We ran r²SCAN on Cu5LaP3 in Cmcm, orthorhombic and found that its density is 6.79 g/cm3, its energy relative to competing phases is -5 meV per atom, its cohesive energy (E_coh) is 4.24 eV atom⁻¹ and its density of states at the Fermi energy is 0.25 per eV per atom.
We ran r²SCAN on Fe2Li5N4 in I222, orthorhombic and found that its density is 3.19 g/cm3, its energy relative to competing phases is 38 meV per atom and its cohesive energy (E_coh) is 3.79 eV atom⁻¹.
We ran GGA-PBE on AlCr2CsSe4 in F222, orthorhombic and found that its density is 3.74 g/cm3, its energy relative to competing phases is 101 meV per atom and its cohesive energy (E_coh) is 3.56 eV atom⁻¹.
We ran vdW-DF-cx on α-Cl2Mg and found that its density is 2.31 g/cm3 and its energy relative to competing phases is -977 meV per atom. Measurements on Cl2Mg (R-3m) find a density of 2.33 g/cm³ (298 K).
We ran r²SCAN on NaEuOs4P4 in P4/mmm and found that its density is 10.54 g/cm3, its cohesive energy (E_coh) is 5.53 eV atom⁻¹ and its density of states at the Fermi energy is 0.39 per eV per atom.
When FeRh2Zn in Fm-3m, cubic is calculated with r²SCAN, the density is 10.24 g/cm3, the cohesive energy (E_coh) is 4.65 eV atom⁻¹ and the density of states at the Fermi energy is 0.375 per eV per atom.
We ran GGA-PBE on As2K2Ni in Cmcm, orthorhombic and found that its density is 3.62 g/cm3, its energy relative to competing phases is 167 meV per atom, its cohesive energy (E_coh) is 2.75 eV atom⁻¹ and its density of states at the Fermi energy is 0.78 per eV per atom.
When Ce2Co6Sc in P-3m1, trigonal is calculated with GGA-PBE, the density is 8.66 g/cm3, the energy relative to competing phases is 17 meV per atom, the cohesive energy (E_coh) is 5.04 eV atom⁻¹ and the density of states at the Fermi energy is 1.46 per eV per atom.
We ran r2SCAN+D4 on Cl2H5Si2 in P1, triclinic and found that its density is 1.37 g/cm3.
When CoMnSiTi in P42/mmc, tetragonal is calculated with r²SCAN, the density is 6.84 g/cm3, the cohesive energy (E_coh) is 4.87 eV atom⁻¹ and the density of states at the Fermi energy is 0.36 per eV per atom.
When Ag3BO3 in R32 is calculated with r²SCAN, the density is 6.79 g/cm3, the energy relative to competing phases is 58 meV per atom, the cohesive energy (E_coh) is 4.30 eV atom⁻¹ and the density of states at the Fermi energy is 0.14 per eV per atom.
When CoMn3P4 in Pm, monoclinic is calculated with r²SCAN, the density is 5.97 g/cm3, the energy relative to competing phases is 24 meV per atom, the cohesive energy (E_coh) is 4.04 eV atom⁻¹ and the density of states at the Fermi energy is 0.23 per eV per atom.
When B4LaPt4 in P42/n, tetragonal is calculated with r²SCAN, the density is 12.82 g/cm3, the cohesive energy (E_coh) is 6.27 eV atom⁻¹ and the density of states at the Fermi energy is 0.26 per eV per atom.
We ran r²SCAN on Ge2NaO6Sc pyroxene and found that its density is 4.13 g/cm3 and its cohesive energy (E_coh) is 5.42 eV atom⁻¹.
We ran GGA-PBE on AlF6LiRb2 in Fm-3m, cubic and found that its density is 3.79 g/cm3, its energy relative to competing phases is 17 meV per atom and its cohesive energy (E_coh) is 4.51 eV atom⁻¹.
When YbI2 in Cmce is calculated with GGA-PBE, the density is 5.03 g/cm3 and the cohesive energy (E_coh) is 2.96 eV atom⁻¹. Experimentally, YbI2 (hexagonal, P-3m1) has a density of 5.8 g/cm³.
When BaO4Y2 in Cmcm, orthorhombic is calculated with GGA-PBE, the density is 5.60 g/cm3, the energy relative to competing phases is 38 meV per atom and the cohesive energy (E_coh) is 6.50 eV atom⁻¹.
When LiAgO2 in C2/m is calculated with r²SCAN, the density is 5.64 g/cm3, the energy relative to competing phases is 44 meV per atom and the cohesive energy (E_coh) is 3.39 eV atom⁻¹.
When LaNiSb in P63/mmc, hexagonal is calculated with GGA-PBE, the density is 7.37 g/cm3, the energy relative to competing phases is -25 meV per atom, the cohesive energy (E_coh) is 4.77 eV atom⁻¹ and the density of states at the Fermi energy is 0.38 per eV per atom.
When AgCrF7Fe in Cmc21, orthorhombic is calculated with r2SCAN+rVV10, the density is 4.33 g/cm3, the energy relative to competing phases is 19 meV per atom and the cohesive energy (E_coh) is 4.34 eV atom⁻¹.
We ran r2SCAN+rVV10 on WMoTe4 in Pmma and found that its density is 8.51 g/cm3, its energy relative to competing phases is 14 meV per atom and its cohesive energy (E_coh) is 4.27 eV atom⁻¹.
When Mn2Co3Ga in P-3m1 is calculated with r²SCAN, the density is 8.34 g/cm3, the cohesive energy (E_coh) is 4.10 eV atom⁻¹ and the density of states at the Fermi energy is 0.39 per eV per atom.
When B6CuS3 in R-3, rhombohedral is calculated with GGA-PBE, the density is 3.06 g/cm3, the energy relative to competing phases is 75 meV per atom and the cohesive energy (E_coh) is 5.16 eV atom⁻¹.
When AuNa2NiO4 in P2/c, monoclinic is calculated with r2SCAN+rVV10, the density is 6.26 g/cm3 and the cohesive energy (E_coh) is 3.91 eV atom⁻¹.